zinc metastannate [R32], neutral interstitial Cu atom, 40-atom simulation cell by HSE06 (remark: doubtful) → calculated largest gap near E_F 1.184 eV [measured: ZnSnO3 (phase not stated): band gap = 3.5 eV (1e+20 carriers per cm³)]
W3Si5C8 [Pm], P dopant on a C site (site 7 of 8), site fraction 1/16 by BEEF-vdW → near-Fermi-level density of states (DOS, window half-width ≈ 0.4 eV) 0.347 states/eV per atom